Computed values

compound & system & functional & remark & result \\
\hline
monoclinic HfO$_{2}$(001) hydroxylated to 7.6 bridged OH groups/nm² & C atom (in C11H24N3Zr; bonded to H and 2 C; one of 4 alike) of reacted ZrCp(NMe2)3 (turned into C11H24N3Zr (with H from the slab, on Hf and O)), adsorption density 0.95 nm⁻² & r2SCAN ΔSCF on r2SCAN+rVV10 geometries & not checked against measurements; other products may be lower & C 1s XPS binding-energy shift vs. the C with H, 2 C and Zr neighbors in gas-phase CpZr(NMe2)3 -1.26 eV; initial-state part of the C 1s shift (relative to C bonded to H, 2 C and Zr in gaseous ZrCp(NMe2)3) -0.11 eV; final-state (screening) part of the C 1s shift (relative to C bonded to H, 2 C and Zr in gaseous ZrCp(NMe2)3) -1.15 eV \\
amorphous SiO2 with 4.1 OH per nm² & C atom (in a molecule with no bond to the surface; bonded to 3 H and N; one of 4 alike) of intact adsorbed Zr(NEtMe)4, coverage 0.69 per nm² & PBEsol ΔSCF on r2SCAN+rVV10 geometries & not checked against measurements; one small patch, and a learned potential made the glass; the surface is metastable, as it has a lower form; at best metastable, as a reacted form is lower & C 1s BE shift relative to the average over 4 C atoms with 3 H and one N neighbor in free Zr(NEtMe)4 molecules 0.22 eV \\
bare amorphous Al2O3 & C atom (in C2H5Zn; bonded to 2 H, C and Zn) of reacted ZnEt2 (split into C2H5Zn (on O) and C2H5 (on Al)), coverage 0.90 per nm² & PBEsol ΔSCF on r2SCAN+rVV10 geometries & not checked against measurements; one small patch, and a learned potential made the glass; other products may be lower & ΔE$_{B}$(C 1s) vs. C bonded to 2 H, C and Zn in the free ZnEt2 molecule -0.14 eV \\